First-principles data

Task: estimate the RPA, on RPBE's structures result for the (001) surface of Zr₃AlO [Cmcm].
Answer: ΔE_ads of CO at the RPA level -2.63 eV

Task: estimate the r2SCAN+rVV10 result for Ca3GaO [Pm-3m].
Answer: crystal elongation from the Wulff construction 1, flatness of the equilibrium crystal shape 1, surface energy weighted by Wulff facet area fractions 0.968 J m-2, energy of formation of a 5 nm nanocrystal -1.377 eV/atom and sphericity (Wulff construction) 0.93